Simulation summary

1. Sc3CS2 (space group R-3m, no. 166): phonons alone in PBEsol, at 300 K electronic mean free path ℓ at T = 300 K 7.1 nm
2. CsSn2 (space group P-3m1, no. 164): phonons alone in PBEsol, at 300 K electronic mean free path ℓ at T = 300 K 3.7 nm
3. Nb2N3 (space group P-4m2, no. 115): phonons alone in PBEsol, at 300 K electronic mean free path ℓ at T = 300 K 4.3 nm
4. ScSbTe (space group P4/nmm, no. 129): phonons alone in r2SCAN, at 300 K electronic mean free path ℓ at T = 300 K 14.9 nm
5. CaNiAsH2 (space group P-6m2): phonons alone in PBEsol, at 300 K electronic mean free path ℓ at T = 300 K 9.3 nm
6. ScIr2Al (space group Fm-3m, no. 225): phonons alone in PBEsol, at 300 K electronic mean free path ℓ at T = 300 K 150.5 nm
7. Nb3Re (space group Fm-3m, no. 225): phonons alone in PBEsol, at 300 K electronic mean free path ℓ at T = 300 K 12.4 nm
8. Sc2NSe (space group P6_3/mmc, no. 194): phonons alone in PBEsol, at 300 K electronic mean free path ℓ at T = 300 K 5.7 nm
9. KPt3Al2 (space group P6/mmm, no. 191): phonons alone in PBEsol, at 300 K electronic mean free path ℓ at T = 300 K 11.0 nm
10. Na2MgIn3 (space group P4/mmm): phonons alone in PBEsol, at 300 K electronic mean free path ℓ at T = 300 K 10.5 nm
11. NaCa3Cd4 (space group P4/mmm): phonons alone in PBEsol, at 300 K electronic mean free path ℓ at T = 300 K 5.9 nm
12. AlB2-type TaB2 (space group P6/mmm): phonons alone in PBEsol, at 300 K electronic mean free path ℓ at T = 300 K 6.6 nm
13. Hf2SiAs3 (space group P-4m2, no. 115): phonons alone in PBEsol, at 300 K electronic mean free path ℓ at T = 300 K 7.8 nm
14. LiMgCuBe3 (space group R3m, no. 160): phonons alone in PBEsol, at 300 K electronic mean free path ℓ at T = 300 K 16.6 nm
15. LiCa2NiN2 (space group Pmmm, no. 47): phonons alone in PBEsol, at 300 K electronic mean free path ℓ at T = 300 K 84.7 nm
16. Li3Ni2Si2 (space group R-3m, no. 166): phonons alone in PBEsol, at 300 K electronic mean free path ℓ at T = 300 K 14.7 nm
17. ZrTeS (space group P-3m1): phonons alone in PBEsol, at 300 K electronic mean free path ℓ at T = 300 K 4.8 nm
18. Zr2CN (space group R-3m, no. 166): phonons alone in PBEsol, at 300 K electronic mean free path ℓ at T = 300 K 9.4 nm
19. ThIrSb (space group P6_3mc, no. 186): phonons alone in r2SCAN, at 300 K electronic mean free path ℓ at T = 300 K 7.0 nm
20. YbRhIn5 (space group P4/mmm, no. 123): phonons alone in PBEsol, at 300 K electronic mean free path ℓ at T = 300 K 13.8 nm